- interstitial O at the (101) twin boundary in C54 TiSi₂, areal solute density 1/0.80 nm⁻², indices referred to a cell with a < b < c: GGA-PBEsol (remark: not checked against measurements) ground-state-site segregation energy from an interstitial site in bulk TiSi₂ (negative if energetically favourable) -0.37 eV
- interstitial F at the C54-TiSi₂(001)/Ti-terminated TiN(111) coincidence interface, area per solute 1.38 nm², commensurate at 7:19 surface cells, twist angle of 4.2°, in-plane strains of -3.1% and -3.6% in TiN, lattice axes labelled a < b < c: RPBE (remark: not checked against measurements; an idealized interface, with no sites tried inside the TiN; the host has moments that may be an artifact; the interface was relaxed in a higher electronic state) ground-state-site segregation energy from an interstitial site in bulk TiSi₂ (negative if energetically favourable) -2.73 eV
- interstitial C at the coincidence interface of C54 TiSi2(001) with two sheets of graphene, most stable interstitial site, one solute atom per 0.59 nm², matched at 1:4 surface cells, rotated by 0.1°, graphene strained by -2.8% and -3.4%, with a the shortest axis and c the longest: r2SCAN+rVV10 (remark: not checked against measurements; an idealized interface, with no sites tried inside the graphene) segregation energy referenced to an interstitial site in bulk TiSi₂ (negative values favor segregation) -1.57 eV